DFT results

Crystal; Space group; Method; Cell volume per atom [Å^3/atom]
Hg2SeTe; P3m1, #156; Stillinger-Weber (force field); 31